third transition state in the aqueous cleavage of the Ge-N bond of GeF3-NH2 (a cluster model of the oxidised surface of a nitride of Ge) by acid hydrolysis with H3O⁺, 3 further explicit waters, etchant at 1 mol/L, associative path; at this point: Ge-O forms by ωB97M-V/SMD//B3LYP-D4 → WBI(Ge–N_leaving) 0.59, IAO net charge q(Ge) of the central atom 1.89 e, net atomic charge of the leaving N from IAO population analysis -0.74 e, Ge-O WBO (bond being formed) 0.04
TS1 for aqueous HCl cleavage of the Ge-N bond in GeF₃-NHGe(OH)₃, a cluster for the oxidised Ge nitride surface, 3 further explicit waters, etchant at 1 mol/L, its parts already together, associative path; at this point: Ge-Cl forms by ωB97M-V/SMD//B3LYP-D4 → WBI(Ge–N_leaving) 0.91, IAO net charge q(Ge) of the central atom 1.89 e, net atomic charge of the leaving N from IAO population analysis -1.08 e, Ge-Cl WBO (bond being formed) 0.09
TS1 for aqueous H₃PO₄ cleavage of the Ge-N bond in GeF₃-NH₂, a cluster for the oxidised Ge nitride surface, 3 further explicit waters, etchant at 1 mol/L, associative path; at this point: Ge-O forms and H transfer by ωB97M-V/SMD//B3LYP-D4 → WBI(Ge–N_leaving) 0.89, IAO net charge q(Ge) of the central atom 1.94 e, net atomic charge of the leaving N from IAO population analysis -0.94 e
the third transition state in the aqueous cleavage of the Ge-N bond of GeF3-NHGe(OH)3 (a cluster model of the oxidised surface of a nitride of Ge) by HF, 3 further explicit waters, etchant at 1 mol/L, associative path; at this point: 2 H transfers by ωB97M-V/SMD//B3LYP-D4 → WBI(Ge–N_leaving) 0.61, IAO net charge q(Ge) of the central atom 1.88 e, net atomic charge of the leaving N from IAO population analysis -0.91 e